MoS₆Sn₂ (C2/m, No. 12) by optB88-vdW → magnetic moment per atom 0.07 Bohr magnetons per atom